DFT results

*CH2CHCHCH2 + *O → *CH2CHCHCH + *OH on Ru(10-11) was studied in r2SCAN+rVV10//rev-vdW-DF2 (remark: not checked against measurements), where its reaction energy (each species adsorbed separately) equals 0.21 eV.

Within rev-vdW-DF2, the reaction NBN* → BN* + N* on Mo(321) (remark: not checked against measurements) is found to have a reaction energy (each species adsorbed separately) of -0.12 eV.